Simulation summary

| Formula | Symmetry | Case | Functional | Remark | Result |
|---|---|---|---|---|---|
| tetragonal AgZn2InS4 | I-42m | missing indium atom (VIn) | r2SCAN with HSE06 band edges | further charges may be stable | number of unpaired electrons in the +2 charge state 1; number of unpaired electrons in the +1 charge state 0.00; number of unpaired electrons in the 0 charge state 1; number of unpaired electrons in the -1 charge state 2; number of unpaired electrons in the -2 charge state 1; number of unpaired electrons in the -3 charge state 0.00 |
| orthorhombic Y2TeSe2 | Immm | missing tellurium atom (VTe) | r2SCAN+rVV10 with HSE06 band edges | further charges may be stable | number of unpaired electrons in the +2 charge state 0.00; number of unpaired electrons in the +1 charge state 1; number of unpaired electrons in the 0 charge state 0.00 |
| monoclinic Sr3W2O9 | C2/c | lanthanum incorporated on the strontium sublattice (LaSr), reduced coordinates (0, 0.24, 0.25), position 4e | r2SCAN with HSE06 band edges | further charges may be stable | number of unpaired electrons in the +1 charge state 0.00; number of unpaired electrons in the 0 charge state 1 |
| monoclinic CaTe2O5 | P21/c | nickel incorporated on the tellurium sublattice (NiTe), reduced coordinates (0.35, 0.14, 0.49), position 4e | r2SCAN with HSE06 band edges | - | number of unpaired electrons in the +2 charge state 2; number of unpaired electrons in the -1 charge state 1; number of unpaired electrons in the -2 charge state 2; number of unpaired electrons in the -4 charge state 2 |
| Rh2O3(II)-type alumina | - | aluminum interstitial (Al_i) | r2SCAN with HSE06 band edges | further charges may be stable | number of unpaired electrons in the +3 charge state 0.00; number of unpaired electrons in the +2 charge state 1; number of unpaired electrons in the +1 charge state 0.00 |
| monoclinic Na5Hf2F13 | C2/m | missing fluorine atom (VF), 8j, frac. coords. 0.13 0.27 0.93 | r2SCAN with HSE06 band edges | further charges may be stable | number of unpaired electrons in the +1 charge state 0.00; number of unpaired electrons in the 0 charge state 1; number of unpaired electrons in the -1 charge state 0.00 |
| rock-salt magnesium sulfide | Fm-3m | vanadium incorporated on the magnesium sublattice | r2SCAN with HSE06 band edges | - | number of unpaired electrons in the +2 charge state 1; number of unpaired electrons in the +1 charge state 2; number of unpaired electrons in the 0 charge state 3 |
| tetragonal Ti2Ni2AlBi | I-42d | missing aluminum atom (VAl) | r2SCAN with HSE06 band edges | - | number of unpaired electrons in the +3 charge state 0.00; number of unpaired electrons in the +2 charge state 1 |
| trigonal LaPdSbO6 | P312 | magnesium incorporated on the lanthanum sublattice (MgLa) | r2SCAN with HSE06 band edges | further charges may be stable | number of unpaired electrons in the 0 charge state 1; number of unpaired electrons in the -1 charge state 0.00 |
| orthorhombic K3Na2SnP3 | Cmce | interstitial hydrogen atom (H_i) | r2SCAN+rVV10 with HSE06 band edges | further charges may be stable | number of unpaired electrons in the +1 charge state 0.00; number of unpaired electrons in the 0 charge state 1 |
| hexagonal perovskite Ba5Ta4O15 | - | carbon incorporated on the oxygen sublattice (CO), reduced coordinates (0.5, 0, 0), position 3e | r2SCAN with HSE06 band edges | further charges may be stable | number of unpaired electrons in the +4 charge state 0.00; number of unpaired electrons in the +2 charge state 0.00; number of unpaired electrons in the 0 charge state 2; number of unpaired electrons in the -1 charge state 1; number of unpaired electrons in the -2 charge state 0.00 |
| orthorhombic indium(III) selenide | Imm2 | magnesium incorporated on the indium sublattice (MgIn) | r2SCAN+rVV10 with HSE06 band edges | further charges may be stable | number of unpaired electrons in the 0 charge state 1; number of unpaired electrons in the -1 charge state 0.00 |
| rutile ZnF2 | P42/mnm | interstitial F | r2SCAN with HSE06 band edges | - | number of unpaired electrons in the 0 charge state 1; number of unpaired electrons in the -1 charge state 0.00 |
| pseudowollastonite-type barium germanate | - | aluminum incorporated on the germanium sublattice (AlGe), reduced coordinates (0, 0.83, 0.25), position 4e | r2SCAN with HSE06 band edges | - | number of unpaired electrons in the +1 charge state 0.00; number of unpaired electrons in the 0 charge state 1; number of unpaired electrons in the -1 charge state 0.00 |
| orthorhombic LaSb3O9 | Cmcm | chlorine incorporated on the oxygen sublattice (ClO), crystallographic site 8f, atomic coordinates (0, 0.16, 0.62) | r2SCAN with HSE06 band edges | further charges may be stable | number of unpaired electrons in the +1 charge state 0.00; number of unpaired electrons in the 0 charge state 1 |
| tetragonal hafnium titanate | I41/a | missing oxygen atom (VO) | r2SCAN with HSE06 band edges | further charges may be stable | number of unpaired electrons in the +2 charge state 0.00; number of unpaired electrons in the +1 charge state 1; number of unpaired electrons in the 0 charge state 0.00 |
| tetragonal KAgO | I4/mmm | missing potassium atom (VK) | r2SCAN with HSE06 band edges | further charges may be stable | number of unpaired electrons in the 0 charge state 1; number of unpaired electrons in the -1 charge state 0.00 |
| scheelite-type calcium molybdate | - | lanthanum incorporated on the calcium sublattice (LaCa) | r2SCAN with HSE06 band edges | further charges may be stable | number of unpaired electrons in the +1 charge state 0.00; number of unpaired electrons in the 0 charge state 1 |
| monoclinic K3BAs2 | C2/c | boron interstitial (B_i) | r2SCAN+rVV10 with HSE06 band edges | - | number of unpaired electrons in the +2 charge state 1; number of unpaired electrons in the +1 charge state 0.00; number of unpaired electrons in the 0 charge state 1; number of unpaired electrons in the -1 charge state 0.00 |
| triclinic Al11O15N | P1 | nitrogen interstitial (N_i) | r2SCAN with HSE06 band edges | further charges may be stable | number of unpaired electrons in the +3 charge state 0.00; number of unpaired electrons in the +2 charge state 1; number of unpaired electrons in the +1 charge state 2; number of unpaired electrons in the 0 charge state 1; number of unpaired electrons in the -1 charge state 0.00; number of unpaired electrons in the -3 charge state 0.00 |
| tetragonal ZnBeGe2N4 | I-4 | beryllium-on-germanium antisite (BeGe), Wyckoff 2b, (x, y, z) = (0, 0, 0.5) | r2SCAN with HSE06 band edges | further charges may be stable | number of unpaired electrons in the 0 charge state 2; number of unpaired electrons in the -1 charge state 1; number of unpaired electrons in the -2 charge state 0.00 |
| monoclinic LiHo3Ge2O8F2 | C2/c | magnesium incorporated on the lithium sublattice (MgLi) | r2SCAN with HSE06 band edges | - | number of unpaired electrons in the +1 charge state 0.00; number of unpaired electrons in the 0 charge state 1; number of unpaired electrons in the -1 charge state 0.00 |
| antifluorite dimagnesium carbide | - | boron incorporated on the carbon sublattice (BC) | r2SCAN with HSE06 band edges | - | number of unpaired electrons in the +2 charge state 3; number of unpaired electrons in the +1 charge state 2; number of unpaired electrons in the 0 charge state 1; number of unpaired electrons in the -1 charge state 0.00 |
| rhombohedral CdGaPS | R3m | missing gallium atom (VGa) | r2SCAN with HSE06 band edges | - | number of unpaired electrons in the +3 charge state 0.00; number of unpaired electrons in the +1 charge state 0.00; number of unpaired electrons in the -2 charge state 1; number of unpaired electrons in the -3 charge state 0.00 |
| Ag2SnTeSe2 | Cmc21 | Sb on Sn's site | r2SCAN+rVV10 with HSE06 band edges | - | number of unpaired electrons in the +1 charge state 0.00; number of unpaired electrons in the 0 charge state 1; number of unpaired electrons in the -1 charge state 0.00 |
| monoclinic ErMoO4Cl | C2/m | chlorine-on-oxygen antisite (ClO), 8j, frac. coords. 0.2 0.31 0.15 | r2SCAN with HSE06 band edges | - | number of unpaired electrons in the +1 charge state 0.00; number of unpaired electrons in the 0 charge state 1 |
| Pb2NbO2(SeO3)2Cl | P21 | W on Nb's site | r2SCAN with HSE06 band edges | further charges may be stable | number of unpaired electrons in the +1 charge state 0.00; number of unpaired electrons in the 0 charge state 1 |
| Ca4Nb2O9 | P21/c | F on O's site, site 4e at 0.17 0.17 0.55 | r2SCAN with HSE06 band edges | further charges may be stable | number of unpaired electrons in the +1 charge state 0.00; number of unpaired electrons in the 0 charge state 1 |
| weberite-type Y3TaO7 | C2221 | tungsten incorporated on the tantalum sublattice (WTa) | r2SCAN with HSE06 band edges | further charges may be stable | number of unpaired electrons in the +1 charge state 0.00; number of unpaired electrons in the 0 charge state 1; number of unpaired electrons in the -2 charge state 1; number of unpaired electrons in the -3 charge state 2 |
| monoclinic strontium selenite | P21/m | yttrium incorporated on the strontium sublattice (YSr) | r2SCAN with HSE06 band edges | - | number of unpaired electrons in the +1 charge state 0.00; number of unpaired electrons in the 0 charge state 1; number of unpaired electrons in the -1 charge state 0.00 |
| ScOCl | Pmmn | Zr on Sc's site | r2SCAN+rVV10 with HSE06 band edges | - | number of unpaired electrons in the +1 charge state 0.00; number of unpaired electrons in the 0 charge state 1; number of unpaired electrons in the -1 charge state 2; number of unpaired electrons in the -2 charge state 1 |
| CaFe2O4-type strontium scandate | - | magnesium incorporated on the scandium sublattice (MgSc), 4c site (0.07, 0.25, 0.39) | r2SCAN with HSE06 band edges | - | number of unpaired electrons in the +1 charge state 0.00; number of unpaired electrons in the 0 charge state 1; number of unpaired electrons in the -1 charge state 0.00 |